Computed values

Ti2Ru7 in Fmmm, No. 69 by OFR2 → DOS near EF (about ±0.2 eV) 1.268 states/eV per atom
HfTi2C2 in P63/mmc, No. 194 by rSCAN → DOS near EF (about ±0.2 eV) 0.368 states/eV per atom
Hf3Ta3Si4 in Amm2, No. 38, uniaxial [100] strain of -2% by PBEsol → DOS near EF (about ±0.2 eV) 0.300 states/eV per atom, elastic strain energy 4.036 meV per atom, σ_uniaxial (tensile > 0) -3.838 GPa
MoRu2Ni in P4/mmm, No. 123 by HSE06 → DOS near EF (about ±0.2 eV) 0.388 states/eV per atom, average band velocity magnitude at EF 7.273 10⁵ m/s